Computed values

Crystal; Space group; System; Functional; Remark; Lowest eigenvalue of the saddle-point elastic dipole tensor relative to the orientation-averaged ground state (positive for lattice expansion) [eV]; Intermediate principal component of the activation elastic dipole, saddle point minus orientation-averaged ground state (positive if it expands the crystal) [eV]; Largest principal value of the saddle-point elastic dipole tensor relative to the orientationally averaged ground-state dipole tensor (positive for lattice expansion) [eV]
4H-SiC; No. 186; vacancy-assisted diffusion of substitutional Sb on Si sites, path: the lowest for long-range travel, charge -2; r²SCAN; "a rival form or path lies close; the supercell may bias an open shell's anisotropy; not checked against measurements"; -16.5; -4.2; 11.7
Cu; -; vacancy-assisted diffusion of substitutional Nb on Cu sites, path: the lowest for long-range travel; GGA-PBEsol; "a rival form or path lies close; this method missed its lab check"; -1.6; 1.4; 6.8
W; -; N hopping between interstitial positions, path: the lowest for long-range travel; r²SCAN; the same calculation in PBEsol missed its lab check; -1.6; 5.3; 5.3
alpha-Al₂O₃; No. 167; vacancy-assisted diffusion of substitutional Cl on O sites, path: the lowest for long-range travel, charge +3; GGA-PBEsol; "a rival form or path lies close; the pair may not be bound; not checked against measurements"; -4.9; 12.1; 14.0
zinc-blende Si₀.₅Ge₀.₅; No. 216; P hopping between interstitial positions, an ordered alloy, path: the lowest for long-range travel, charge -1; r²SCAN; "a rival form or path lies close; not checked against measurements"; -8.1; -3.2; 12.4
diamond-cubic Ge; Fd-3m; Au migration by the interstitial mechanism, path: the lowest for long-range travel, charge +1; r²SCAN; "an unconfirmed saddle; this method missed its lab check"; -1.6; -1.2; -0.8
zinc-blende ZnS; -; H hopping between interstitial positions, path: the lowest for long-range travel, charge +1; GGA-PBEsol; not checked against measurements; -6.5; -1.0; -0.7
InP; -; vacancy-assisted diffusion of substitutional As on P sites, path: the lowest for long-range travel, charge +1; r²SCAN; "a rival form or path lies close; this method missed its lab check"; -2.6; 1.2; 14.0
AlN; -; Mo hopping between interstitial positions, path: the lowest for long-range travel within one plane, charge +2; HSE; "the supercell may bias an open shell's anisotropy; not checked against measurements"; -6.9; 0.6; 7.2
monoclinic HfO2; P21/c; Zr migration by the interstitial mechanism, path: the lowest for long-range travel along one line, charge +4; r²SCAN; "a rival form or path lies close; not checked against measurements"; -5.0; 9.4; 16.9
anatase (TiO₂); -; H hopping between interstitial positions, path: the lowest for long-range travel within one plane, charge +1; GGA-PBEsol; "a rival form or path lies close; not checked against measurements"; 0.1; 0.5; 3.3
β-Si₃N₄; No. 176; H hopping between interstitial positions, path: the lowest for long-range travel along one line, charge +1; r²SCAN; not checked against measurements; -9.0; -1.9; 6.5